{"compound": "tetragonal Zn2Cd3Mg3Se8", "space_group": "P-4, tetragonal", "method": "hybrid DFT (HSE06)", "theoretical largest eigenvalue gap in the neighborhood of the Fermi level [eV]": 2.436, "theoretical E_gap (HOMO-LUMO) [eV]": 2.436}
{"compound": "monoclinic In7P2As3Sb2", "space_group": "Cm, monoclinic", "method": "r2SCANh", "theoretical largest eigenvalue gap in the neighborhood of the Fermi level [eV]": 0.228, "theoretical E_gap (HOMO-LUMO) [eV]": 0.228}
{"compound": "orthorhombic In3Sc5N8", "space_group": "Cmmm, orthorhombic", "system": "neutral fluorine interstitial, periodic cell with 32 atoms", "method": "hybrid DFT (HSE06)", "theoretical largest eigenvalue gap in the neighborhood of the Fermi level [eV]": 2.255, "theoretical E_gap (HOMO-LUMO) [eV]": 0.000}
{"compound": "Ba2CdTe3", "space_group": "Pnma", "method": "OFR2", "theoretical largest eigenvalue gap in the neighborhood of the Fermi level [eV]": 1.651, "theoretical E_gap (HOMO-LUMO) [eV]": 1.651}